PBE+D3(BJ) gives Zn substituting for Ga in GaIn2P2As (P3m1) (site fraction 1/4) a ΔE_sub of 0.85 eV.
DFT (PBE) predicts that S substituting for C (next to 3 Nb and 2 Ta) in TaNbC2 (P-6m2) (site fraction 1/16) (remark: doubtful: it includes the strain energy of another functional's geometry) has a ΔE_sub of 1.29 eV.
DFT-LDA predicts that Zn substituting for Al (12-fold site) in La3Al11 (C2/m) (site fraction 1/22) (remark: doubtful: it includes the strain energy of another functional's geometry) has a ΔE_sub of 0.12 eV.
PET-OMAD-S (machine-learned potential) predicts that Zn substituting for Pd in SrPd2As2 (P2/m) (site fraction 1/12) has a ΔE_sub of 0.47 eV.
DFT (PBEsol) predicts that Ta substituting for Sn (site 1 of 2) in CdZnSn2O6 (R3) (site fraction 1/8) has a ΔE_sub of -3.20 eV.
SevenNet-l3i5 (machine-learned potential) gives Ge substituting for B (site 2 of 2) in Al2BAs3 (P3m1) (site fraction 1/6) a ΔE_sub of -1.38 eV.
DFT (PBE) predicts that Sb substituting for Ge in Mg2GeSiO6 (R3) (site fraction 1/4) (remark: doubtful) has a ΔE_sub of 2.75 eV.
WC predicts that Cd substituting for Au (2-fold site) in Au2P3 (C2/m) (site fraction 1/12) (remark: doubtful: it includes the strain energy of another functional's geometry) has a ΔE_sub of 0.52 eV.
DFT (PBEsol) gives S substituting for N (next to 6 Y) in Y2Sc2AlN5 (R3m) (site fraction 1/15) (remark: doubtful) a ΔE_sub of 1.03 eV.
r2SCAN meta-GGA predicts that Ga substituting for Si (site 2 of 2) in VSiC2 (P3m1) (site fraction 1/8) has a ΔE_sub of 1.39 eV.
PET-OMat-S (machine-learned potential) predicts that Bi substituting for Y (site 1 of 2) in LaY2AlO6 (R3) (site fraction 1/6) has a ΔE_sub of 6.12 eV.
PET-OMat-S (machine-learned potential) gives Au substituting for Hg in CdHgTe2 (R3m) (site fraction 1/7) a ΔE_sub of 0.43 eV.
PBE+D3(BJ) predicts that Ge substituting for Bi in cubic trisodium bismuthide (site fraction 1/8) (remark: doubtful: it includes the strain energy of another functional's geometry) has a ΔE_sub of 1.66 eV.
PET-OMat-S (machine-learned potential) predicts that Sr substituting for Ba in KBa4Sb3O (Fmmm) (1 in 16) has a ΔE_sub of 0.05 eV.
SevenNet-0+D3(BJ) (machine-learned potential) gives Sn substituting for Mo (site 1 of 2) in MoSSe (P-1) (site fraction 1/8) a ΔE_sub of 2.93 eV.
DFT (PBEsol) predicts that Au substituting for Zn in BeZnO2 (I-42d) (site fraction 1/10) (remark: doubtful: it includes the strain energy of another functional's geometry) has a ΔE_sub of 4.88 eV.
r2SCAN meta-GGA gives Sn substituting for Cr in CrBO3 (R-3c) (1 in 8) a ΔE_sub of 3.48 eV.
PET-OMat-S (machine-learned potential) predicts that Si substituting for Ga in In3GaSe3S (P3m1) (site fraction 1/4) (remark: doubtful: it includes the strain energy of another functional's geometry) has a ΔE_sub of 1.32 eV.
DFT (PBEsol) gives a substitutional Zn impurity in a sheet of P (elemental phosphorus) (site fraction 1/32) a ΔE_sub of 1.27 eV.
PET-OMat-S (machine-learned potential) gives Ni substituting for Co in MnCoTe (F-43m) (1 in 8) a ΔE_sub of -0.04 eV.
MACE-MPA-0 (machine-learned potential) gives Zn substituting for In (site 2 of 2) in Zr3Ag3In2 (Pmm2) (1 in 8) a ΔE_sub of 0.29 eV.
DFT (PBE) predicts that Ta substituting for Sc (site 2 of 2) in Sc6CdIn (P-6m2) (site fraction 1/18) (remark: doubtful: it includes the strain energy of another functional's geometry) has a ΔE_sub of 0.97 eV.
DFT (PBE) gives Ni substituting for Cu in Au2Cu (P-3m1) (site fraction 1/9) a ΔE_sub of 0.35 eV.
PW91 predicts that Sn substituting for In (site 1 of 2) in InGaP2 (R3m) (site fraction 1/8) (remark: doubtful: it includes the strain energy of another functional's geometry) has a ΔE_sub of 0.97 eV.